Calculated properties

substrate-free film of 6 cation layers cut parallel to (10-10) from a wurtzite-type GaN crystal (P63mc), 2 adsorbed HCl per face in a 2×1 cell (33 Å²) / r²SCAN+rVV10 (remark: not checked against measurements) / surface stress f along the 6.37 Å cell axis (f > 0 for tension): -1.97 N/m / surface stress τ transverse to the 6.37 Å unit-cell edge (τ > 0 tensile): -0.80 N/m / shear surface stress along the 6.37 Å cell edge (absolute value): 0.01 N/m